First-principles data

According to PET-OMat-S (machine-learned potential), the Ru-Al compound RuAl2 in I4/mmm (biaxial ε_∥ = -0.75%, (100) plane) has an average volume per atom of 13.9 A^3/atom.
At the r2SCAN+D4 level, C14H10P4 in P-1 shows a m_e* of 1.09 mₑ.